First-principles data

Q: What does r2SCAN+rVV10 give for MoCl5 adsorbed on a full inhibitor layer of CF3C2H4SH (bound by CF3C2H4SH → C3H4SF3* + ½ H2; 5.6 per nm²) on clean (100) surface of TiN (1.78 nm² cell)?
A: The smallest separation between an Cl atom of the molecule and an F atom of an inhibitor is 3.16 Å, the vertical distance of the precursor's Mo above the undisturbed layer's highest heavy atom is 3.4 Å and the net molecular charge in the adsorbed state (Bader partitioning) is -0.05 e.